Task: estimate the HSE06 result for CrTiZr2Hf2N6 (C2) (remark: not the ground state; doubtful: a missing or small moment may come from starting with too little spin, or none).
Answer: E_mix (ref. HfZrTiN3 and HfZrCrN3, both Imm2) 0.423 meV atom⁻¹